DFT results

PET-OMat-S (machine-learned potential) run on wurtzite GaP (P63mc), Br substituting for P, 1 in 18 finished: substitution energy = 1.24 eV
PBEsol run on Ru3Rh3Co2 (11-20) (R-3m), 6.6 Å thin film finished: surface energy = 2.91 J/m²
r²SCAN+SOC run on Zr8N7 (C2/m), neutral interstitial N, 30-atom supercell, Zr-rich conditions (remark: doubtful: it includes the strain energy of another functional's geometry) finished: defect formation energy = 0.58 eV
mBEEF run on Hf2SnSe6 (C2/m), 2D sheet, 1 ML finished: electron affinity = 5.49 eV